compound & system & functional & remark & energy relative to AbbA BcA stacking [meV per unit cell] & interlayer spacing between the facing atomic planes [Å] & electrostatic potential step (vacuum above minus below) [mV] \\
\hline
bilayer of HfSSe (S-Hf-Se from the bottom) on GaSe in AbbA AbC stacking & sites labeled bottom to top, uppercase for anions and lowercase for cations, strained to the same lattice parameter & DFT-LDA & not checked against measurements & 59.06 & 3.563 & -237.2 \\